Calculated properties

When ScCuAl4 (Cmcm) is calculated with DFT-r2SCAN, the Cu NQCC (absolute value) is 10.6 MHz and the position of the highest-frequency peak in the copper NQR spectrum is 5.30 MHz.
When Ca2Pt3Sn5 (Pnma, no. 62) is calculated with DFT-r2SCAN, the electron occupation of the 5d subshell per platinum atom is 9.1, the EF-referenced center of mass of the occupied Pt 5d partial DOS is -3.65 eV, the electron occupation of the 5s subshell per tin atom is 1.5, the EF-referenced center of mass of the occupied Sn 5s partial DOS is -7.53 eV, the electron occupation of the 5p subshell per tin atom is 2.8 and the EF-referenced center of mass of the occupied Sn 5p partial DOS is -3.33 eV.
When orthorhombic GdTiO3 is calculated with r2SCAN+U, the B/G ratio is 2.48, the P-wave velocity VP is 6.38 km/s, the sound velocity vT (shear mode) is 3.27 km/s, the Debye sound velocity vD is 3.66 km/s, the Debye temp. is 478 K and the minimum lattice thermal conductivity is 1.4 W/mK.
When Ru4Rh5 (I4/mmm, no. 139) is calculated with DFT-r2SCAN, the plasma frequency ωp is 6.17 eV, the root-mean-square Fermi velocity is 4.60 ×10⁵ m/s, the figure of merit ρ0λ is 6.70 ×10⁻¹⁶ Ω m², the min. plasma freq. is 5.99 eV, the maximum plasma frequency is 6.51 eV and the ρλ product along the best axis is 5.79 ×10⁻¹⁶ Ω m².
We ran r2SCAN+U on BiFeIrO6 (P-31c, no. 163) and found that its calculated E_CBM − E_VBM in the gapped spin channel is 0.36 eV.
We ran DFT-r2SCAN on Pb2TiO(AsO4)2 (P2_1/c, no. 14) and found that its formation enthalpy is -1.84 eV per atom.
We ran DFT-HSE06 on Zr2N2Se (Immm, no. 71) and found that its calculated Eg is 2.49 eV.
When Ce3EuO4Br4 (P4mm, no. 99) is calculated with r2SCAN+rVV10, the electron occupation of the 5d subshell per cerium atom is 1.3, the EF-referenced center of mass of the occupied Ce 5d partial DOS is -4.82 eV, the electron occupation of the 4f subshell per cerium atom is 1.2, the EF-referenced center of mass of the occupied Ce 4f partial DOS is -0.79 eV, the electron occupation of the 5d subshell per europium atom is 1.1 and the EF-referenced center of mass of the occupied Eu 5d partial DOS is -4.28 eV.